Simulation summary

Task: estimate the r²SCAN result for a neutral Mg-site vacancy in MgCu5 (P6/mmm, no. 191) (36-atom host supercell, Cu-rich regime) (remark: doubtful).
Answer: ΔEf 2.04 eV

Task: estimate the r2SCAN+D3(BJ) result for the (010) surface of Hf2N2Se (Immm) (12.3 Å film) (remark: doubtful: it includes the strain energy of another functional's geometry).
Answer: γ_surf 1.26 J/m2

Task: estimate the HSE12 result for a S atom occupying a Te lattice site (4-fold site) in Sc3Te4 (Pbam, no. 55) (1 in every 16 substituted).
Answer: DOS within ~0.4 eV of EF 0.235 states/eV per atom

Task: estimate the r2SCAN+SOC result for the TiTa2Nb2(100) surface (C2/m, no. 12) (film thickness 20.0 Å).
Answer: γ_surf 2.87 J/m2

Task: estimate the HSE12 result for a sheet of Ga2TeSe (C2/m) (1 layer).
Answer: ionisation energy 6.15 eV

Q: What does GGA-PBEsol give for a neutral Pt antisite on the Al site (11-fold site) in Pt2Al3 (P-3m1, no. 164) (45-atom host supercell, Pt-rich regime)?
A: The ΔEf is -0.06 eV.

Task: estimate the HSE result for a film, in (10-10) orientation, of Mg3Ir2PdIn3 (≈13-Å-thick layer with the outermost In substituted by Ga, indices in the ordered crystal's lattice basis).
Answer: calculated energy band gap 0.00 eV

Q: What does HSE give for a Cl atom occupying a S lattice site (next to 2 Hf and 1 Zr) in a sheet of HfZrTiS6 (5.56% Cl doping) (remark: doubtful: the k-mesh, or the interpolation on it, may be too coarse)?
A: The ionisation energy is 6.57 eV.

Task: estimate the HSE result for a neutral C vacancy (site 4 of 4) in Zr6NbC7 (R-3m) (42-atom cell).
Answer: DOS within ~0.4 eV of EF 0.180 states/eV per atom

Q: What does SOGGA give for a neutral As antisite on the In site (next to 1 As and 3 P) in In2GaP2As (Cm, no. 8) (36-atom supercell)?
A: The calculated HOMO-LUMO energy gap ΔEHL is 0.135 eV.

Task: estimate the PET-MAD-S 1.6 (machine-learned potential) result for Mg6Sb2N (Fm-3m, no. 225).
Answer: atomic volume 19.4 Å3/atom

Task: estimate the GGA-PBEsol result for the MgZn2-type BaMg2(10-10) surface (film thickness 5.7 Å).
Answer: DOS within ~0.2 eV of EF 1.082 states/eV per atom

Q: What does r²SCAN give for CdSn7O8 (Pmm2, no. 25)?
A: The calculated energy band gap is 0.00 eV.

Q: What does GGA-PBEsol give for the NaCl-type cerium(III) nitride(110) surface (film thickness 3.5 Å)?
A: The γ_surf is 1.44 J/m2.

Task: estimate the LDA result for an In atom occupying a Mg lattice site in Mg2Sc3Hf (P4/mmm, no. 123) (1 in every 8 substituted) (remark: doubtful: it includes the strain energy of another functional's geometry).
Answer: substitution energy -1.24 eV

Task: estimate the r²SCAN result for a Mo atom occupying a Ti lattice site in 1T-titanium disulphide (P-3m1, no. 164) (1 in every 9 substituted).
Answer: M_tot per cell 2.025 μB and highest spin moment of any atom 1.235 μB

Task: estimate the r²SCAN result for PdNi5 (P-6m2).
Answer: magnetic moment per atom 0.67 Bohr magnetons per atom

Q: What does GGA-PBEsol give for the (110) surface of BaSr2CrF8 (P-1) (7.1 Å film)?
A: The magnetic moment per atom is 0.33 Bohr magnetons per atom.

Q: What does SevenNet-0+D3(BJ) (machine-learned potential) give for CsKLiAlH6 (F-43m, no. 216)?
A: The atomic volume is 12.6 Å3/atom.

Q: What does HSE give for MnAu2Ga (Fm-3m, no. 225)?
A: The DOS within ~0.2 eV of EF is 0.279 states/eV per atom, the spin polarisation of the electronic states near the Fermi level is -21.76 % and the highest spin moment of any atom is 4.391 μB.

Task: estimate the HSE result for Hf4CuZn3 (P4/mmm, no. 123).
Answer: calculated energy band gap 0.00 eV

Q: What does LDA give for RbNa2ReO4 (I-4, no. 82) (remark: doubtful)?
A: The electron effective mass is 3.60 m_e.

Task: estimate the r2SCAN+SOC result for ZrNi3Ge2Si2 (Pm).
Answer: DOS within ~0.4 eV of EF 0.383 states/eV per atom

Q: What does PET-OMat-S (machine-learned potential) give for a neutral Al-site vacancy (site 1 of 3) in GaAl3Sb4 (Pm, no. 6) (32 atoms per supercell, pure elements as reference)?
A: The ΔEf is 2.33 eV.